Q: What does DD-PBE0 on HSE06 geometries give for a Nb dopant on a Si site (Nb_Si) in β-trisilicon tetranitride (charge -1, spin 1, about Cs symmetry, nucleus: Nb with 5 N at 1.96 to 2.60 Å, part of the defect and with the most spin) (remark: transition-metal guests' couplings missed their lab check; the orbital term is left out, and may be large)?
A: The dipolar ⁹³Nb hyperfine coupling T (A∥ = A_iso + 2T) is 34.0 MHz.